Within hybrid DFT (HSE06), a Si dangling bond (backed by three O) with P in place of the Si near the interface of SiO2 on Si0.75Ge0.25(110) strained to Si (d_int = 4.3 Å (in a-SiO2, from interface #2)) (remark: one site in one model; shallow levels aren't counted) is found to have a stable charge across the gap of Si0.75Ge0.25 of 0.00 e.
a Si dangling bond (backed by two Ge and one Si) with N in place of the Si near the interface of HfO2/SiO2 on Si0.75Ge0.25(001) strained to Si (0.6 Å deep in Si0.75Ge0.25 from interface 4, the bottom (001) face of Si0.75Ge0.25 in contact with SiO2) was studied in DFT (r2SCAN) (remark: one site in one model; shallow levels aren't counted), where its stable charge across the gap of Si0.75Ge0.25 equals 0.00 e.